formula	system	method	result
gaseous SbH2(vinyl)	-	PBE0-D3(BJ)	electric dipole moment 0.66 D; ε_HOMO -7.20 eV; calculated H-L gap 6.69 eV; E_ZPVE 145.0 kJ/mol; standard molar entropy at 298 K 305 J/(mol K); strongest IR band position (harmonic) 1947 cm^-1
gaseous Ni(C2H4)(CO)	name: carbonyl(ethylene)nickel	ωB97M-V without VV10//ωB97X-D3(BJ)	μ 1.41 D
isolated neutral Sc–Au atom pair	lowest electronic state found, positive if the Au end is positive	scalar-relativistic r2SCAN	μ(R = 0.3 Å) 0.00 D; μ(R = 0.35 Å) 2.27 D; μ(R = 0.4 Å) 0.26 D; μ(R = 0.45 Å) -2.94 D; μ(R = 0.5 Å) -1.79 D; μ(R = 0.6 Å) -4.36 D
gaseous CrH2	name: chromium dihydride	ωB97M-V without VV10//ωB97X-D3(BJ)	μ 3.66 D